{"compound": "CHAsO", "space_group": "Cmc21, no. 36", "method": "HSE06 hybrid DFT", "computed band gap [eV]": 3.8}
{"compound": "HfSn2SeS5", "space_group": "P3m1, no. 156", "method": "HSE06 hybrid DFT", "computed band gap [eV]": 1.3}